DFT results

compound, symmetry, system, theory, remark, p-orbital spin population in the atom's PAW sphere [electrons]
sapphire (Al2O3), -, "Al monovacancy, charge -2, spin 1/2, about C1 symmetry, nucleus: O with 3 Al at 1.77 to 1.84 Å, 2.7 Å from the atom with the most spin", hybrid DFT (HSE06), -, 0.022
o-HfO2, "Pca21, #29", "vacancy-N pair (V_O–N_O), charge 0, spin 1/2, on the O site with 3 Hf at a mean 2.10 Å and the O site with 4 Hf at a mean 2.18 Å, about C1 symmetry, nucleus: O with 3 Hf at 2.04 to 2.13 Å, 3.23 Å from the atom with the most spin", hybrid DFT (HSE06), the electron may be partly the host's own, 0.017
α-quartz SiO2, P3221, "C on Si's site next to interstitial H, charge 0, spin 1/2, about C1 symmetry, nucleus: O with 1 C at 1.37 Å and 1 Si at 1.65 Å, 1.37 Å from the atom with the most spin", hybrid DFT (HSE06), this charge is never the stable one, 0.061
β-Si3N4, P63/m, "vacancy of Si, charge -1, spin 1/2, about C1 symmetry, nucleus: N with 2 Si at 1.63 Å, 3.18 Å from the atom with the most spin", hybrid DFT (HSE06), -, 0.018